Simulation summary

When TlInI2 (thallium indium iodide) in Amm2, orthorhombic is calculated with r2SCAN+rVV10, the elastic stiffness C44 is 7.6 GPa, the elastic stiffness C55 is 7.8 GPa and the elastic stiffness C66 is 21.9 GPa.
We ran DFT (r2SCAN) on Ti3NbAl2C2 (titanium niobium aluminum carbide) in P3m1, trigonal and found that its unscreened plasma energy of the conduction electrons is 3.15 eV, its smallest principal Drude plasma energy ħω_p is 1.96 eV, its position of the lowest plasmon resonance is 17.20 eV, its α_s (opaque sample) is 49 %, its daylight transmission at 10 nm thickness is 30 % and its hyperbolic window width is 0.00 eV.
When La2Pd3CuSb4 (lanthanum palladium copper antimonide) in P-4m2, tetragonal is calculated with DFT (r2SCAN), the Bader partial charge averaged over La sites is 1.60 e, the Bader partial charge averaged over Pd sites is -0.76 e, the Bader partial charge averaged over Cu sites is -0.11 e and the Bader partial charge averaged over Sb sites is -0.21 e.
We ran r2SCAN+rVV10 on Ag2 Rb2 S4 Si1 in C2/c, monoclinic and found that its minimum silicon–sulfur bond distance d_min is 2.14 angstrom, its minimum silver–sulfur bond distance d_min is 2.37 angstrom and its minimum rubidium–sulfur bond distance d_min is 3.32 angstrom.
We ran DFT (r2SCAN) on ScIrGe (scandium iridium germanide) in P4/nmm, tetragonal and found that its density of states at the Fermi energy is 0.30 per eV per atom.
When CuH3IO6·H2O in P2_12_12_1, orthorhombic is calculated with r2SCAN+rVV10, the effective mass of electrons is 9.70 m_0.
We ran DFT (r2SCAN) on Hf5Ge3N in P63/mcm and found that its density of states at the Fermi energy is 0.32 per eV per atom.
We ran r2SCAN+rVV10 on RbGeVSe3 in P21/m and found that its Bader partial charge averaged over Rb sites is 0.81 e, its Bader partial charge averaged over Ge sites is 0.57 e, its Bader partial charge averaged over V sites is 1.38 e and its Bader partial charge averaged over Se sites is -0.92 e.